First-principles data

YSc2Ni3 (P4/mmm) was studied in DFT-PBEsol, where its density of states within about 0.2 eV of the Fermi level equals 0.674 states/eV per atom, its shear modulus (Hill average) equals 43.46 GPa, its Young's modulus (Hill average) equals 115.1 GPa, its elastic constant C11 equals 165.5 GPa, its elastic constant C12 equals 77.52 GPa and its elastic constant C13 equals 80.02 GPa.

Within DFT-PBEsol, a (0001) film of Ir (thickness ~13 Å, Pd replacing the outermost Ir atoms) is found to have a density of states within about 0.2 eV of the Fermi level of 1.332 states/eV per atom.

Within DFT-r2SCAN, the (110) surface of AgCu5 (Amm2) (6.7 Å film) is found to have a density of states within about 0.2 eV of the Fermi level of 0.314 states/eV per atom.

Within DFT-PBEsol, the (100) surface plane of monoclinic Sr₂O₅I (C2) (d_slab = 13.6 Å) is found to have a density of states within about 0.2 eV of the Fermi level of 0.463 states/eV per atom.

Within DFT-HSE06, the (001) surface of Zr2Ni7 (C2/m) (17.9 Å film) is found to have a density of states within about 0.2 eV of the Fermi level of 0.532 states/eV per atom.

Within MS-B86bl, the (110) surface plane of cubic MgAgSn (F-43m) (d_slab = 9.1 Å) is found to have a density of states within about 0.2 eV of the Fermi level of 0.574 states/eV per atom.

The (110) surface of CaMgAuAl (C2/m) (8.1 Å film) was studied in DFT-r2SCAN, where its density of states within about 0.2 eV of the Fermi level equals 0.629 states/eV per atom.

The (110) surface plane of tetragonal Ni₃CuAl₂ (P4/mmm) (d_slab = 8.2 Å) was studied in MS-B86bl, where its density of states within about 0.2 eV of the Fermi level equals 0.508 states/eV per atom.

Within DFT-HSE06, the (11-20) surface plane of hexagonal W₂MoCrN₄ (P-6m2) (d_slab = 7.0 Å) is found to have a density of states within about 0.2 eV of the Fermi level of 0.260 states/eV per atom.

Within HSE12, the (10-10) surface plane of trigonal Nb₅Mo₄ (P-3m1) (d_slab = 7.8 Å) is found to have a density of states within about 0.2 eV of the Fermi level of 0.627 states/eV per atom.

Within DFT-HSE06, the (110) surface plane of L21 MnCo₂Al (d_slab = 8.0 Å) is found to have a density of states within about 0.2 eV of the Fermi level of 0.231 states/eV per atom, a spin polarisation near the Fermi level of 30.96 % and a largest spin moment on one atom of 3.906 μB.

PtIn2 (I4/mcm) was studied in DFT-r2SCAN, where its density of states within about 0.2 eV of the Fermi level equals 0.374 states/eV per atom.

Within HSEsol, the (0001) surface plane of hexagonal NbIr₃ (P6₃/mmc) (d_slab = 8.9 Å) is found to have a density of states within about 0.2 eV of the Fermi level of 0.483 states/eV per atom.

Pt3SSe2Te3 (Cm) was studied in OFR2, where its density of states within about 0.2 eV of the Fermi level equals 0.281 states/eV per atom.

Within DFT-HSE06, the (110) surface plane of monoclinic Sc₄Te₄Se (C2/m) (d_slab = 11.3 Å) is found to have a density of states within about 0.2 eV of the Fermi level of 0.384 states/eV per atom.

Ta2W2VC5 (I4/mmm) was studied in DFT-HSE06, where its density of states within about 0.2 eV of the Fermi level equals 0.382 states/eV per atom.

The (10-10) surface plane of hexagonal Nb₂CuZn₃ (P6₃/mmc) (d_slab = 13.0 Å) was studied in r2SCAN+rVV10, where its density of states within about 0.2 eV of the Fermi level equals 0.622 states/eV per atom.

Within HSE03, a (10-10) film of MgLaCu2 (about 8 Å thick, with Ag for the outermost Cu) is found to have a density of states within about 0.2 eV of the Fermi level of 0.615 states/eV per atom.

tetragonal ZrCd (P4/nmm) was studied in DFT-PBEsol, where its density of states within about 0.2 eV of the Fermi level equals 0.693 states/eV per atom and its mean Fermi velocity equals 4.053 10⁵ m/s.

Within DFT-HSE06, a (100) film of Sc₂ZrIn (t_film ≈ 13 Å, surface ∥ parent {110}_tet, Li replacing the outermost Sc) is found to have a density of states within about 0.2 eV of the Fermi level of 1.095 states/eV per atom.

Within HISS, hexagonal IrGa₂ (P-62m) is found to have a density of states within about 0.2 eV of the Fermi level of 0.167 states/eV per atom.

The (10-10) surface plane of hexagonal Ca₆NiSb₂ (P-62m) (d_slab = 14.2 Å) was studied in MS-PBEl, where its density of states within about 0.2 eV of the Fermi level equals 0.529 states/eV per atom.

tetragonal Mn₄Co₃Ni (P4/mmm) was studied in DFT-PBEsol, where its density of states within about 0.2 eV of the Fermi level equals 0.869 states/eV per atom, its spin polarisation near the Fermi level equals 60.26 %, its shear modulus (Hill average) equals 103.3 GPa, its Young's modulus (Hill average) equals 265.1 GPa, its elastic constant C11 equals 302.4 GPa and its elastic constant C12 equals 166.2 GPa.

The (100) surface plane of tetragonal SrAu₂P (I-4m2) (d_slab = 4.3 Å) was studied in BEEF-vdW, where its density of states within about 0.2 eV of the Fermi level equals 0.603 states/eV per atom.